amorphous CaMgSi2O6, reaction Ca-O + NH3 → Ca-NH2 + H-O of one molecule with one Ca-O bond, at one 2.44 Å bond picked as typical, with the attacked Ca bonded to 5 O, and the leaving O to 1 Si, 1 Mg and 2 Ca at angles of 90°, 95° and 123° to the bond by PBE0-D3(BJ) on r²SCAN+rVV10 geometries (remark: a learned potential made the glass) -> calculated gamma-point energy gap of the simulation cell before exposure to the molecule 6.39 eV, calculated Γ–Γ gap of the periodic cell at the reactant-complex geometry 6.37 eV, calculated Γ-point electronic gap of the cell in the reaction's final state 5.28 eV
B-doped Si3Ge (P-4m2, 0.521% of Si sites substituted, 1.9×10²⁰ cm⁻³), ordered alloy, periodic array of neutral dopants, site next to 4 Si, undoped r2SCAN lattice, site symmetry -42m, no SOC by LAK on r²SCAN geometries (remark: not checked against measurements; another form is close in energy, and other methods may prefer it) -> Fermi energy below the valence band edge for jellium doping of the pure host to the same hole density 0.120 eV
t-HfO2 (101) slab in vacuum (P42/nmc, 6 cation layers), indexed on a 3.6 × 3.6 × 5.2 Å cell, with 2 H2O taken up on each face, doped with 2 N for O and 1 O vacancy per 45 Å² cell, dopants in the middle layers by PBEsol on r²SCAN+rVV10 geometries (remark: not checked against measurements) -> nitrogen incorporation energy with uptake of NH3 and release of H2O 2.293 eV per N
hydroxyl-free, siloxane-reconstructed α-quartz SiO2(0001) surface, C atom (in C3H8N; bonded to 2 H, C and N) of the adsorbed product of the step Hf(NEtMe)4 → Hf(NEtMe)3* + NEtMe*, surface concentration Γ = 0.70 nm⁻² by r²SCAN ΔSCF on r²SCAN+rVV10 geometries (remark: not checked against measurements; the product may have lower forms) -> C 1s core-level shift with respect to C bound to 2 H, N and C in gaseous TEMAH 0.79 eV, initial-state C 1s CLS referenced to C bonded to 2 H, N and C in Hf(NEtMe)4 vapor 1.65 eV, core-hole screening contribution to the C 1s BE shift, referenced to C bonded to 2 H, N and C in gaseous tetrakis(ethylmethylamino)hafnium -0.86 eV